Simulation summary

With r2SCAN molecular dynamics, we obtain for the recoil ejection of As from the surface of In0.5Ga0.5As(110) surface without adsorbates (kick 25° from the outward normal at a random open azimuth to the As atom, which has 2 As-In and 1 As-Ga bonds to the surface and is outermost, 1.46 nm² cell at 0 K, one trajectory after a recoil of 7.719 eV) a m(As) within the atomic spheres at t = 13.31 fs of 0.00 μB, a m(As) within the atomic spheres at t = 26.93 fs of 0.00 μB, a m(As) within the atomic spheres at t = 46.17 fs of 0.62 μB, a m(As) within the atomic spheres at t = 65.87 fs of 0.95 μB, a m(As) within the atomic spheres at t = 91.4 fs of 1.04 μB and a m(As) within the atomic spheres at t = 119.95 fs of 1.12 μB.